Calculated properties

| compound | symmetry | theory | remark | enthalpy of formation [eV atom⁻¹] | observed |
|---|---|---|---|---|---|
| PdNi6Al | P4/mmm | PET-OMat-S (machine-learned potential) | - | -0.19 | - |
| Ga3PSb2 | P3m1 | PET-MAD-S 1.6 (machine-learned potential) | - | -0.26 | - |
| CuCl2 (copper(II) chloride) | P2_1/c | DFT-PBE | - | -0.46 | CuCl2 (C2/m): formation enthalpy -220.1 kJ/mol, or -0.7604 eV/atom (298 K) |
| A15 Ta3Sb | - | SevenNet-l3i5 (machine-learned potential) | - | -0.11 | - |
| HgV3O7 | R-3 | PBE+U | - | -2.08 | - |
| KYF4 | R-3m | DFT (LDA) | - | -3.96 | - |
| Ga2AlBN4 | Cm | PET-MAD-S 1.6 (machine-learned potential) | - | -0.84 | - |
| In8TeSSe6 | R3m | r²SCAN+D3(BJ) | doubtful: it includes the strain energy of another functional's geometry | -0.64 | - |
| NiGe (nickel germanide) | Pm-3m | DFT (LDA) | - | -0.12 | - |
| Ni5AgSn2 | Amm2 | DFT-PBEsol | - | -0.12 | - |
| Si2GeSn | R3m | DFT-r2SCAN | - | 0.12 | - |
| Mg3CdZn4O8 | Pm | MACE-MPA-0 (machine-learned potential) | - | -1.94 | - |
| KLaNb2O6 | P4/mmm | DFT-r2SCAN | - | -2.99 | - |
| La2V2O9 | C2/m | DFT (LDA) | doubtful: it includes the strain energy of another functional's geometry | -2.86 | - |
| Mg2ScTaO6 | Pmm2 | DFT-PBE | - | -2.70 | - |
| K4P3I3 | Cm | DFT-PBE | - | -0.80 | - |